r2SCAN+rVV10 run on hexagonal BaIn2As2 in P6_3/mmc, no. 194 finished: electrons per atom (filled shells, Ba 5p) = 6.0, band centre from the Fermi level (filled shells, Ba 5p) = -14.11 eV, electrons per atom (filled shells, In 5s) = 1.1, band centre from the Fermi level (filled shells, In 5s) = -6.15 eV, electrons per atom (filled shells, In 5p) = 1.8, electrons per atom (filled shells, As 4s) = 1.6
r2SCAN+rVV10 run on monoclinic GeTe2 in C2/c, no. 15 finished: resistivity times mean free path along worst axis = 354 ×10⁻¹⁶ Ω m²
HSE06 hybrid DFT run on Ag3ZrCl8 in C222 finished: theoretical band gap = 0.00 eV
r2SCAN+rVV10 run on orthorhombic RbCeMnS3 in Cmcm, no. 63 finished: electron density of states mass = 6.0 m_e, effective density of conduction states at 300 K = 3.7e+20 per cm³, distance to the next conduction band of its spin = 0.07 eV, hole density of states mass = 25 m_e, effective density of valence states at 300 K = 3.2e+21 per cm³, distance to the next valence band of its spin = 0.00 eV
r2SCAN meta-GGA run on monoclinic Cs6Ti2O7 in P2_1/c, no. 14 finished: mean Bader basin volume (Cs) = 34.9 Å³, mean Bader basin volume (Ti) = 8.4 Å³, mean Bader basin volume (O) = 18.9 Å³
r2SCAN meta-GGA run on orthorhombic LaZr2Sn in Cmcm, no. 63 finished: site moments (La) = 0.19 μB
r2SCAN+rVV10 run on rhombohedral BiInTe2 in R3m, no. 160 finished: bulk over shear modulus = 1.91, longitudinal sound speed = 2.56 km/s, transverse sound speed = 1.42 km/s, mean sound speed = 1.58 km/s, Debye temperature = 145 K, minimum lattice thermal conductivity = 0.28 W/(m K)
r2SCAN meta-GGA run on orthorhombic W2CoRh5 in Amm2, no. 38 finished: states at Fermi level with spin-orbit coupling = 0.49 per eV per atom, cohesive energy with spin-orbit coupling = 5.97 eV/atom